Computed values

Compound  Space group  Functional  Remark  E_mix (ref. Ti2ZnAl3 and Ti2ZnGa3, both Cmmm) [meV per atom]
Ti4Zn2Al3Ga3  Cm, #8  r²SCAN+D3(BJ)-ATM  doubtful: it includes the strain energy of another functional's geometry  -5.282